- a free-standing (111) film of 5 cation layers cut from cubic (Fm-3m) HfO2, with 2 H2O taken up on each face per 44 Å² cell: r2SCAN+rVV10 (remark: not checked against measurements; the film left that phase as it relaxed, and what it became depends on the search) excess stress per face along the cell's 7.13 Å edge (positive if tensile) 4.51 N/m, excess stress per face perpendicular to the cell's 7.13 Å edge (positive if tensile) 4.58 N/m, magnitude of the shear excess stress per face along the cell's 7.13 Å edge 0.08 N/m